First-principles data

Formula  Space group  Case  Functional  Remark  Softest optical mode frequency at q = 0 (negative if unstable) [1/cm]
TiWMo2Si4  Pmm2, #25  -  MACE-MPA-0 (machine-learned potential)  doubtful: it relaxed to a cell whose proportions differ from the given one's by over 8%  65.57
Zn2La2AsSbO2  P4mm, #99  +2.4% biaxial strain in the (001) plane, other dimensions held  GAM  -  27.53